Computed values

1. molybdenum (#229), step along [001] on the (110) surface, vicinal model: unreconstructed (750), single-height steps, terrace width = 13.3 Å: LDA on rescaled PBEsol geometries (remark: the same calculation in r2SCAN+rVV10 missed its lab check) formation energy per step-edge period 681 meV, step formation energy β per unit length 218.9 meV/Å
2. iridium (#225), step along [010] on the (100) surface, vicinal model: unreconstructed (501), single-height steps, terrace width = 9.6 Å: DFT (PBEsol) (remark: the same calculation in r2SCAN+rVV10 missed its lab check) formation energy per step-edge period 533 meV, step formation energy β per unit length 138.9 meV/Å
3. nickel monoaluminide (#221), step along [1-11] on the (110) surface, vicinal model: unreconstructed (4 3 -1), single-height steps, terrace width = 8.2 Å: DFT (PBEsol) (remark: the same calculation in r2SCAN+rVV10 missed its lab check) formation energy per step-edge period 695 meV, step formation energy β per unit length 140.1 meV/Å
4. Ru (P63/mmc), open step along [1-100] on the (0001) surface, unreconstructed, one layer high, from the vicinal (1 1 -2 11) surface with terraces 7.4 Å wide, mean of two alternating steps: DFT (PBEsol) (remark: the same calculation in r2SCAN+rVV10 missed its lab check) formation energy per step-edge period 1225 meV, step formation energy β per unit length 263.2 meV/Å
5. ruthenium aluminide (#221), step along [1-10] on the (110) surface, single-height unreconstructed steps separated by 6.0 Å terraces on (2 2 -1), edge termination ranked second in stability by PBEsol at the centre of the chemical potential window, lowest coordination number 7 on Ru, 0.5 Al atoms missing per period with respect to bulk and terraces: LDA on rescaled PBEsol geometries (remark: the same calculation in r2SCAN+rVV10 missed its lab check) step energy per repeat unit at the midpoint of the pure-element chemical potential limits 1725 meV, step formation energy β per unit length (chemical potentials halfway between the elemental limits) 411.9 meV/Å, formation energy per step period at the chemical potential of elemental ruthenium 1411 meV, formation energy per step period at the chemical potential of elemental aluminum 2039 meV
6. rhodium metal (#225), step along [011] on the (100) surface, vicinal model: unreconstructed (7 -1 1), single-height steps, terrace width = 9.3 Å: LDA on rescaled PBEsol geometries (remark: the same calculation in r2SCAN+rVV10 missed its lab check) formation energy per step-edge period 239 meV, step formation energy β per unit length 90.0 meV/Å
7. Cu (Fm-3m), B step (close-packed, with a triangular microfacet) on the (111) surface, unreconstructed, one layer high, from the vicinal (331) surface with terraces 5.1 Å wide: DFT (PBEsol) (remark: the same calculation in r2SCAN+rVV10 missed its lab check) formation energy per step-edge period 316 meV, step formation energy β per unit length 125.2 meV/Å
8. titanium nitride (#225), open step along [11-2] on the N-ended (111) surface, unreconstructed, one layer high, from the vicinal (153) surface with terraces 4.5 Å wide, second lowest-energy edge termination in PBEsol at midway chemical potentials, whose least coordinated atom is N with 2 neighbours, stoichiometric: LDA on rescaled PBEsol geometries (remark: the same calculation in r2SCAN+rVV10 missed its lab check; may include a rearrangement that the flat terrace's cell can't make; the unreconstructed terrace may be unstable against steps) formation energy per step-edge period 988 meV, step formation energy β per unit length 192.9 meV/Å